{"compound": "ordered BaZr₀.₅Ti₀.₅O₃", "space_group": "P4/mmm, no. 123", "system": "uniaxially strained by +2.4% along [100], zero transverse strain", "method": "PET-OMAD-S (machine-learned potential)", "strain energy Es [meV/atom]": 6.942, "stress along the uniaxial loading direction (positive for tension) [GPa]": 6.664}